DFT results

When Au7Ir [Fm-3m, #225] is calculated with DFT-r2SCAN, the bulk modulus B is 174 GPa. When SnAg7 [Fm-3m, #225] is calculated with r²SCAN+rVV10, the bulk modulus B is 106 GPa.